First-principles data

Within PBEsol on HSE06 geometries, S on N's site next to Si on Al's site in wurtzite AlN (P63mc) (charge +1, spin 1/2, about Cs symmetry, nucleus: Al with 4 N at 1.88 to 1.91 Å, 3.17 Å from the atom with the most spin, mean of 2 alike) (remark: the isotropic part lacks core polarization) is found to have an isotropic ²⁷Al HFCC of 23.2 MHz and a b(²⁷Al) = (A∥ − A_iso)/2 of 1.40 MHz.
Interstitial Rh in α-Al2O3 (R-3c) (charge +1, spin 1, about S6 symmetry, nucleus: Al with 6 O at 1.83 to 1.98 Å, 3.7 Å from the atom with the most spin, mean of 6 alike) was studied in DD-PBE0 on HSE06 geometries (remark: the isotropic part lacks core polarization), where its isotropic ²⁷Al HFCC equals 2.76 MHz and its b(²⁷Al) = (A∥ − A_iso)/2 equals 0.54 MHz.